crystal; space group; case; functional; remark; result; expt.
calcium orthostannate (Ca2SnO4); Pbam; ε_biax = +3% in the (001) plane; rigid-ion Morse (force field); -; lowest zone-centre optic mode frequency (negative when imaginary) 80.97 cm⁻¹; -
NbCs2OCl5; I4mm; -; HSE06; -; calculated lowest direct bandgap 3.557 eV; -
Ni5Pd; P-6m2; -; EAM (force field); -; lowest zone-centre optic mode frequency (negative when imaginary) 53.10 cm⁻¹; -
Rh2BaP2; I4/mmm; -; r2SCAN; -; heat of formation -1.10 eV atom⁻¹; -
ordered Mg2RhSn0.5Ge0.5; P-6m2; -; HSE06; -; density of electronic states g(E) within roughly 0.2 eV on either side of the Fermi level 0.261 states/eV per atom; -
ordered Cs1.5Rb0.5LiP; Pm; -; r2SCAN+D3(BJ)-ATM; -; "mean high-frequency relative permittivity 5.452; isotropically averaged refractive index n(λ → ∞) 2.335"; -
MgBeGe2As4; I-4; -; PBEsol+D3; -; volume 21.6 A^3/atom; -
HgCu2BrCl2I; P1; ε_biax = +0.8% in the (001) plane; PBEsol; -; lowest zone-centre optic mode frequency (negative when imaginary) 29.10 cm⁻¹; -
FeCaSrBaO5; Imm2; pressurized to 8 GPa; PBEsol; -; "density of electronic states g(E) within roughly 0.2 eV on either side of the Fermi level 0.359 states/eV per atom; spin polarisation in the vicinity of the Fermi level -84.71 %"; -
GaPtLa2; Amm2; -; r2SCAN; -; lowest zone-centre optic mode frequency (negative when imaginary) 64.50 cm⁻¹; -
CoIrYSi2; I-4m2; -; PET-OMat-S (machine-learned potential); without LO-TO splitting; ω_max(Γ) 446 cm⁻¹; -
γ-GaSe; R3m; -1% uniaxial strain along [1-100]; LDA; without LO-TO splitting; ω_max(Γ) 314 cm⁻¹; unstrained GaSe (γ, R3m): highest zone-centre phonon 307.4 cm⁻¹ (single crystal, 298 K, A1 mode, Raman scattering)
ordered Cd0.5Hg0.25Zn0.25Se0.25S0.75; Pmm2; -; r2SCAN; -; "hole effective mass m_h* harmonically averaged over directions 0.279 mₑ; highest Γ-point phonon frequency of the simulation cell 297.7 cm⁻¹; alloy formation enthalpy from the Pmm2 parent compounds Cd2HgZnSe4 and Cd2HgZnS4 5.933 meV per atom"; -
GeSi5; Imm2; pressurized to 2 GPa; PBEsol; without LO-TO splitting; ω_max(Γ) 511 cm⁻¹; -
Al2ScN3; Imm2; -; r2SCAN; -; heat of formation -1.62 eV atom⁻¹; -
Zn2HgS3; P6_3mc; -; LDA; -; volume 20.5 A^3/atom; -
CaSc2Au3; P4/mmm; -; PBEsol; -; heat of formation -0.81 eV atom⁻¹; -
Rh5W3; Amm2; -; r2SCAN; doubtful: the average over energy may be far from the value at the Fermi level itself, and can even change the other way; density of electronic states g(E) within roughly 0.2 eV on either side of the Fermi level 0.788 states/eV per atom; -
Ba4SbTe2Cl; I4/mmm; -; HSE06; -; volume 42.4 A^3/atom; -
SnNi3; I4/mmm; ε_biax = -3% in the (110) plane; WC; -; "density of electronic states g(E) within roughly 0.2 eV on either side of the Fermi level 0.656 states/eV per atom; average band velocity magnitude at E_F 4.076 10⁵ m/s; strain-induced change in total energy 17.28 meV per atom; average in-plane normal stress (+ tensile, − compressive) -7.103 GPa"; -
SnCuLiMgS4; I-4; ε_biax = +1% in the (001) plane; HSE06; without LO-TO splitting; ω_max(Γ) 371 cm⁻¹; -
ZrHf2Se6; R-3; -; rVV10; -; lowest zone-centre optic mode frequency (negative when imaginary) 50.78 cm⁻¹; -
ordered In0.2Al0.8As0.2Sb0.8; R3m; -; r2SCAN; -; heat of formation -0.31 eV atom⁻¹; -
AuGeSb; P3m1; -; optB86b-vdW; -; calculated energy band gap 0.00 eV; -